Calculated properties

Within r2SCAN+rVV10, wurtzite-structure GaN (coherently strained (0001) film, +2% biaxial, one polarization domain) (remark: not checked against measurements) is found to have a stiffness matrix element C11 of 329 GPa, a stiffness matrix element C12 of 106 GPa, a stiffness matrix element C13 of 90 GPa, a stiffness matrix element C33 of 362 GPa and a stiffness matrix element C44 of 100 GPa.
Within LDA, Mg-Si co-doped wurtzite AlN with 12.5% Mg and 12.5% Si on the cation sites (zero pressure, one Al36Mg6Si6N48 SQS, single-domain state) (remark: not checked against measurements) is found to have a stiffness matrix element C11 of 370 GPa, a stiffness matrix element C12 of 138 GPa, a stiffness matrix element C13 of 111 GPa, a stiffness matrix element C33 of 341 GPa and a stiffness matrix element C44 of 109 GPa.
gadolinium-doped ZrO2 in the polar Pca2_1 phase, Gd on 12.5% of cation sites with compensating V_O on 3.12% of O sites (zero stress, single Zr28Gd4O62 SQS, single domain, axis 1 ∥ long axis, axis 3 ∥ P (fluorite reference)) was studied in LDA (remark: not checked against measurements; a more distorted form of the stress-free polar phase is lower), where its stiffness matrix element C11 equals 308 GPa, its stiffness matrix element C22 equals 374 GPa, its stiffness matrix element C33 equals 387 GPa, its stiffness matrix element C23 equals 145 GPa, its stiffness matrix element C13 equals 134 GPa and its stiffness matrix element C12 equals 153 GPa.
Ca-Zr co-doped wurtzite AlN with 16.7% Ca and 16.7% Zr on the cation sites (single-domain (0001) epitaxial film, -2% biaxial strain, alloy modeled by one Al32Ca8Zr8N48 SQS) was studied in r²SCAN (remark: not checked against measurements), where its stiffness matrix element C11 equals 277 GPa, its stiffness matrix element C12 equals 137 GPa, its stiffness matrix element C13 equals 120 GPa, its stiffness matrix element C33 equals 260 GPa and its stiffness matrix element C44 equals 67 GPa.